DFT results

Within r2SCAN with HSE06 band edges, a HfC contact to F-terminated diamond(110) (remark: this method failed its lab check) is found to have an n-type Schottky barrier height of 0.44 eV and a p-type Schottky barrier height of 4.86 eV. Within r2SCAN+rVV10 with HSE06 band edges, Mg(0001) deposited on Si₃N₄(101̄0) (β-silicon nitride structure) is found to have an n-type Schottky barrier height of 2.97 eV. Within HSE06+SOC, Hg0.375Cd0.625Se/Al0.0625Ga0.9375Sb on GaSb(110) (remark: this method failed a lab check: barrier for electrons) is found to have an electron barrier from Hg₀.₃₇₅Cd₀.₆₂₅Se into Al₀.₀₆₂₅Ga₀.₉₃₇₅Sb of 0.994 eV. Within DFT (r2SCAN), a Ti₃Pt contact to CdS(0001̄) is found to have a specific interface energy γi of -0.97 J/m^2. the GaAs₁₋ₓSbₓ (x = 0.875)/AlₓGa₁₋ₓSb (x = 0.625) heterojunction (substrate: GaSb(001)) was studied in HSE06+SOC, where its electron barrier from GaAs₀.₁₂₅Sb₀.₈₇₅ into Al₀.₆₂₅Ga₀.₃₇₅Sb equals 0.605 eV, its hole barrier from GaAs₀.₁₂₅Sb₀.₈₇₅ into Al₀.₆₂₅Ga₀.₃₇₅Sb equals 0.259 eV, its calculated band gap Eg of GaAs₀.₁₂₅Sb₀.₈₇₅ equals 0.438 eV and its calculated band gap Eg of Al₀.₆₂₅Ga₀.₃₇₅Sb equals 1.302 eV. Within r2SCAN with HSE06 band edges, a ScAg contact to 6H-SiC(0001̄) (remark: this method failed its lab check) is found to have an n-type Schottky barrier height of 0.91 eV and a p-type Schottky barrier height of 2.00 eV. a largely disordered NbPb electrode on a-ZrO₂, with 4.5 interfacial O atoms per nm² was studied in DFT (r2SCAN) (remark: a learned potential made the glass), where its work function Φ of the detached electrode equals 4.485 eV. the GaAs/Zn₀.₆₈₇₅Mg₀.₃₁₂₅S₀.₃₁₂₅Se₀.₆₈₇₅ heterojunction (substrate: GaAs(110)) was studied in HSE06+SOC, where its hole barrier from GaAs into Zn₀.₆₈₇₅Mg₀.₃₁₂₅S₀.₃₁₂₅Se₀.₆₈₇₅ equals 1.377 eV, its calculated band gap Eg of GaAs equals 1.304 eV and its calculated band gap Eg of Zn₀.₆₈₇₅Mg₀.₃₁₂₅S₀.₃₁₂₅Se₀.₆₈₇₅ equals 2.807 eV. Within r2SCAN+rVV10, K(110) deposited on W₂B(101) (CuAl2 type) is found to have a work of interfacial separation per unit area of 1.27 J/m^2, a work of adhesion (lesser of the work of separation and twice the metal surface energy) of 0.26 J/m^2, a Young contact angle θY of 0 deg and a separation between the metal and substrate slabs of 2.53 angstrom. the LaₓY₁₋ₓScO₃ (x = 0.5)/SrZrO₃ heterojunction (substrate: SrZrO₃(001)) was studied in a dielectric-dependent hybrid+SOC (remark: this method failed a lab check: barrier for electrons), where its electron barrier from La₀.₅Y₀.₅ScO₃ into SrZrO₃ equals -0.707 eV. a largely disordered Tc₃Ba electrode on a-ZrO₂, with 7 interfacial O atoms per nm² was studied in r2SCAN with HSE06 band edges (remark: a learned potential made the glass; doubtful), where its p-type Schottky barrier height equals 4.199 eV. Within r2SCAN+rVV10 with HSE06 band edges, C2/c Nb2O5(100) on Pbca HfO2(011) is found to have a hole barrier from Nb₂O₅ into HfO₂ of -0.36 eV and an electron barrier from HfO₂ into Nb₂O₅ of -2.27 eV. hexagonal CdS(101̄0) on a TaON(111̄) substrate was studied in r2SCAN+rVV10 with HSE06 band edges, where its hole barrier from CdS into TaON equals 0.82 eV and its electron barrier from TaON into CdS equals -0.07 eV. Within r2SCAN+rVV10, P-3m1 CaMg2N2(0001) on P-3m1 CaMg2Bi2(0001) is found to have an interface separation energy of 0.96 J/m^2, a shortest interatomic distance across the interface of 2.12 angstrom and a potential step due to the interface dipole of -0.98 eV. a trigonal La₂O₃(0001)/VN(100) stack was studied in r2SCAN+rVV10 (remark: an idealized interface; this method failed its lab check), where its inverse areal capacitance of the interface with ions free to relax equals 0.1 m²/F and its static EOT adder with relaxed ions equals 0.0 angstrom. a Sc₂C(0001)/AgGaSe₂(101) stack was studied in r2SCAN+rVV10 (remark: this method failed a lab check: work of separation), where its interface separation energy equals 2.37 J/m^2. Within r2SCAN with HSE06 band edges, a Ba₃Ru electrode on a-Al₂O₃ (remark: a learned potential made the glass; doubtful) is found to have a p-type Schottky barrier height of 5.10 eV. an Er(101̄1)/Ba₂Bi₂O₅(011) stack was studied in r2SCAN+rVV10, where its shortest interatomic distance across the interface equals 2.07 angstrom and its potential step due to the interface dipole equals 0.99 eV. a Sc₅Sn₃ contact to AlGaN₂(0001̄) was studied in r2SCAN with HSE06 band edges (remark: this method failed its lab check), where its n-type Schottky barrier height equals 1.24 eV and its p-type Schottky barrier height equals 2.94 eV. Within HSE06+SOC, the ZnS₁₋ₓTeₓ (x = 0.9375)/Hg₀.₃₁₂₅Zn₀.₃₁₂₅Cd₀.₃₇₅Se₀.₈₁₂₅Te₀.₁₈₇₅ heterojunction (substrate: GaSb(001)) is found to have an electron barrier from ZnS₀.₀₆₂₅Te₀.₉₃₇₅ into Hg₀.₃₁₂₅Zn₀.₃₁₂₅Cd₀.₃₇₅Se₀.₈₁₂₅Te₀.₁₈₇₅ of -1.369 eV, a hole barrier from ZnS₀.₀₆₂₅Te₀.₉₃₇₅ into Hg₀.₃₁₂₅Zn₀.₃₁₂₅Cd₀.₃₇₅Se₀.₈₁₂₅Te₀.₁₈₇₅ of 0.373 eV, a calculated band gap Eg of ZnS₀.₀₆₂₅Te₀.₉₃₇₅ of 1.864 eV and a calculated band gap Eg of Hg₀.₃₁₂₅Zn₀.₃₁₂₅Cd₀.₃₇₅Se₀.₈₁₂₅Te₀.₁₈₇₅ of 0.868 eV. SiC(110) [F4̄3m] on a BP(110) substrate was studied in r2SCAN+rVV10 with HSE06 band edges, where its hole barrier from SiC into BP equals -1.66 eV and its electron barrier from BP into SiC equals -1.39 eV. a TaSe₃(101̄)/TaN(112̄0) [P6̄2m] stack was studied in r2SCAN+rVV10, where its interface separation energy equals 0.30 J/m^2. Within r2SCAN+rVV10 with HSE06 band edges, Cu(111) deposited on Al₂SiO₅(001) (andalusite type) is found to have an n-type Schottky barrier height of 3.68 eV. a SrSn₂As₂(0001)/AlSb(111)B stack was studied in r2SCAN+rVV10, where its shortest interatomic distance across the interface equals 2.48 angstrom and its potential step due to the interface dipole equals -0.28 eV.